Simulation summary

Crystal & Space group & Method & Calculated electronic band gap [eV] \\
\hline
hexagonal VNb3N4 & P-6m2 & r2SCAN meta-GGA & 0.0 \\